DFT results

1. BaPt3Cu2 (P6/mmm), neutral Cu_{Pt} defect, 36-atom supercell, elemental reference states: r2SCAN+SOC (remark: doubtful: it includes the strain energy of another functional's geometry) ΔE_f 0.72 eV